{"compound": "B4 Os1 Pu1", "space_group": "Cmmm, No. 65", "system": "(110) slab, terminated by 2 B, with Pu beneath", "method": "r2SCAN meta-GGA", "outward displacement of the outermost B atoms relative to the slab centre [Å]": -0.14}
{"compound": "Ba4 O10 Ti3", "space_group": "Fmm2, No. 42", "method": "r2SCAN meta-GGA", "mean atomic volume [Å^3/atom]": 14.0}
{"compound": "rutile GeO2", "space_group": "P42/mnm", "method": "r2SCAN meta-GGA", "distance to the convex hull [meV atom⁻¹]": 0.0, "cohesion energy [eV/atom]": 5.00, "density [g/cm³]": 6.22, "measured": "cohesive energy = 4.928 eV per atom (rutile), density = 6.239 g/cm³ (tetragonal, 298 K)"}
{"compound": "ordered Sn0.5Ge0.5Te", "space_group": "R3m, No. 160", "system": "missing Te atom, Wyckoff 3a (0, 0, 0.78), at the chemical potential limit that most favors the defect", "method": "r²SCAN+rVV10 with HSE06 band edges", "remark": "further charges may be stable", "formation energy in the +2 charge state with the Fermi level at the valence band maximum [eV]": 2.04, "formation energy in the +1 charge state with the Fermi level at the valence band maximum [eV]": 1.84, "formation energy in the 0 charge state with the Fermi level at the valence band maximum [eV]": 1.89}
{"compound": "ordered Ga0.25Al0.75N", "space_group": "Pm, No. 6", "system": "Al self-interstitial, at the defect's most favorable μ limit", "method": "r²SCAN with HSE06 band edges", "formation energy with the Fermi level at midgap [eV]": 7.21}
{"compound": "Mo2 N1", "space_group": "Pmmn, No. 59", "system": "(011) slab, Mo-terminated, with MoN beneath", "method": "r2SCAN meta-GGA", "outward displacement of the outermost Mo atoms relative to the slab centre [Å]": -0.46}
{"compound": "Rb2CuVS4", "space_group": "Fddd", "system": "neutral Cu vacancy, Cu-rich", "method": "r²SCAN+rVV10", "E_form [eV]": 1.96}
{"compound": "Zn2Si2As3P", "space_group": "C2", "system": "Si vacancy, in the growth that favours it most", "method": "r²SCAN with HSE06 band edges", "formation energy with the Fermi level at midgap [eV]": 2.18}
{"compound": "double perovskite Ba2ScNbO6", "space_group": "Fm-3m, No. 225", "system": "(110) slab, terminated by a half-occupied layer of O, with a half-occupied layer of O and Ba2ScNbO2 beneath, from the bulk band edges", "method": "r2SCAN meta-GGA", "CBM depth below vacuum [eV]": 3.19}
{"compound": "Ag2 Al1 Mn1 Se4", "space_group": "I-4, No. 82", "system": "(001) slab, terminated by Mn (out of AgMn), with 2 Se beneath", "method": "r²SCAN+rVV10", "workfunction [eV]": 5.98}
{"compound": "Pd5TlAs", "space_group": "P4/mmm", "system": "(100) surface, ending in Pd2Tl over Pd3As", "method": "r2SCAN meta-GGA", "workfunction [eV]": 4.11}
{"compound": "K6 O7 Si2", "space_group": "P2_1/c, No. 14", "system": "substitutional B impurity at the Si site", "method": "HSE06 hybrid DFT", "(+1/0) thermodynamic transition level above the valence band edge [eV]": 1.11, "(+1/0) thermodynamic transition level below the conduction band edge [eV]": 4.15, "(0/−1) thermodynamic transition level above the valence band edge [eV]": 1.82, "(0/−1) thermodynamic transition level below the conduction band edge [eV]": 3.43}
{"compound": "PdTe0.5Bi0.5", "space_group": "P63/mmc", "system": "random alloy", "method": "r2SCAN meta-GGA", "formation enthalpy [eV/atom]": -0.34}
{"compound": "wurtzite GaN", "space_group": "P63mc", "system": "La on Ga's site, in the growth that favours it most", "method": "r²SCAN with HSE06 band edges", "formation energy with the Fermi level at midgap [eV]": 2.49}
{"compound": "monoclinic HfO2", "space_group": "P2_1/c, No. 14", "system": "F-Nb pair (F_O–Nb_Hf)", "method": "HSE06 hybrid DFT", "remark": "some electrons of F_O–Nb_Hf(-3) may be the host's own", "binding energy (Fermi energy at the conduction band edge, > 0 is attractive) [eV]": 0.58}
{"compound": "Zn4Ta2O9", "space_group": "P-3c1", "system": "(0001) surface, ending in Zn over 3 O", "method": "r2SCAN meta-GGA", "calculated surface band gap [eV]": 3.56}